We ran BEEF-vdW on Cu₂GeTe₃ [Cm, No. 8] and found that its density of states within about 0.4 eV of the Fermi level is 0.292 states/eV per atom.
We ran PET-MAD-S 1.6 (machine-learned potential) on Ag₂CdSiS₄ [I4̄2m, No. 121] and found that its bulk modulus is 60 GPa.